Computed values

Y⁺ + I dissociation channel of isolated YI⁺ / ωB97M-V//ωB97X-D3(BJ) (remark: not checked against measurements; includes a large, rough spin-orbit shift; a ground state's spin is unsure; spin-contaminated) / E_diss at 0 K: 3.24 eV
gas-phase dissociation BMe(NEt2)⁻ → BMe + NEt2⁻ / ωB97M-V//ωB97X-D3(BJ) (remark: not checked against measurements; more diffuse functions might bind the anion more; the ion is at best metastable) / E_diss at 0 K: 3.26 eV
the gas-phase dissociation Sn(vinyl)4⁺ → Sn(vinyl)3 + C2H3⁺ / ωB97M-V//ωB97X-D3(BJ) (remark: not checked against measurements) / E_diss at 0 K: 3.14 eV
gas-phase dissociation [(NbF5)2]⁺ → NbF5⁺ + NbF5 / ωB97M-V//ωB97X-D3(BJ) (remark: not checked against measurements) / E_diss at 0 K: 1.34 eV